Calculated properties

amorphous 85.4HfO2·10.4ZrO2·4.2La2O3 | r2SCAN+rVV10 (remark: a learned potential made the glass) | density ρ: 8.913 g/cm3 | Young's modulus: 145 GPa | average cation coordination number: 6.63 | average distance between bonded atoms: 2.154 Å | energy of formation ΔEf: -3.74 eV atom⁻¹